## Hf₃Co (space group Imm2)
r2SCAN results
unsigned on-site spin magnetic moment (Co, w/ SOC): 0.81 μ_B
total spin moment (SOC included): 0.66 μB per formula unit